DFT results

| formula | space group | system | functional | remark | maximum spin magnetic moment on a single atom [Bohr magnetons] |
|---|---|---|---|---|---|
| chromium manganese indium nitride CrMn$_2$InN | Cmmm, orthorhombic | - | hybrid DFT (HSE06) | - | 3.284 |
| thortveitite-type dicobalt diphosphate | - | - | DFT-PBEsol | - | 2.567 |
| Cu2CdGeTe4 | I-42m | Mo substituting for Cd, 1 in 5 | r2SCAN50 | - | 2.016 |
| BGe$_{11}$N$_{16}$ | P1, triclinic | - | WC | doubtful | 0.095 |